DFT results

At the HSE06 level, C on O's site next to Ta on Hf's site in monoclinic HfO2 in P21/c (charge -2, spin 1/2, on the O site with 4 Hf at a mean 2.20 Å, about C1 symmetry, nucleus: Hf with 6 O at 2.08 to 2.30 Å and 1 C at 2.15 Å, 3.9 Å from the atom with the most spin) (remark: hardly checked against measurements for such a metal; the isotropic part lacks core polarization) shows a ¹⁷⁷Hf Fermi contact hyperfine interaction of 11.4 MHz and a ¹⁷⁷Hf dipolar HFC A<sub>dip</sub> (A∥ = A<sub>iso</sub> + 2A_dip) of 0.96 MHz.